gallium mononitride (GaN), missing Ga atom paired with an In-on-Ga substitution (v_Ga–In_Ga), net magnetization 1 μB (q = -2), 0 μB (q = -3) | HSE06 (remark: such values missed their lab check) | emission FWHM at 0 K for hole capture in charge state -3: 0.34 eV
elemental silicon (Si), O interstitial paired with the N interstitial (O_i–N_i), net magnetization 1 μB (q = 0), 0 μB (q = -1) | DD-r²SCAN (remark: one charge is never the lowest (negative U); such values missed their lab check) | emission FWHM at 0 K for hole capture in charge state -1: 0.14 eV
monoclinic HfO2 (space group P21/c), In on Hf's site next to Nb on Hf's site, net spin 1 μB at charge -1 and 2 μB at charge -2, in a metastable form at charge -1 | HISS (remark: the pair isn't bound at some charges; the host also self-traps holes; such values missed their lab check) | emission FWHM at 0 K for hole capture in charge state -2: 0.58 eV
4H-carborundum, Ru-on-Si substitution (Ru_Si), Si(h) site, total magnetization 1 μ_B (q = +1) and 0 μ_B (q = 0) | DD-r²SCAN (remark: such values missed their lab check) | PL FWHM (0 K, electron capture, initial charge +1): 0.35 eV | emission FWHM at 0 K for hole capture in charge state 0: 0.34 eV
beta-trisilicon tetranitride (space group P63/m), Si-on-N antisite defect paired with an Al-on-Si substitution (Si_N–Al_Si), N site type: 3 × Si at mean 1.73 Å, spin polarization 0 μB at q = 0 and 1 μB at q = -1, metastable minimum used for q = -1 | DD-r²SCAN (remark: one charge is never the lowest (negative U); the pair isn't bound at some charges; such values missed their lab check) | PL FWHM (0 K, electron capture, initial charge 0): 0.50 eV | emission FWHM at 0 K for hole capture in charge state -1: 0.43 eV
sapphire (aluminum(III) oxide), missing O atom paired with a F-on-O substitution (v_O–F_O), net magnetization 0 μB (q = -1), 1 μB (q = -2) | HISS (remark: the same atoms are lower as another defect; such values missed their lab check) | emission FWHM at 0 K for hole capture in charge state -2: 0.74 eV
diamond (carbon), H interstitial paired with a substitutional Mg atom (H_i–Mg_C), net magnetization 1 μB (q = 0), 0 μB (q = -1) | HSE06 (remark: such values missed their lab check) | PL FWHM (0 K, electron capture, initial charge 0): 0.30 eV | emission FWHM at 0 K for hole capture in charge state -1: 0.19 eV
ordered Hf0.5Zr0.5O2 (space group Pc), Ge-on-Hf substitution (Ge_Hf), net magnetization 1 μB (q = -1), 0 μB (q = -2) | DD-r²SCAN (remark: one charge is never the lowest (negative U); the host also self-traps holes; such values missed their lab check) | emission FWHM at 0 K for hole capture in charge state -2: 0.59 eV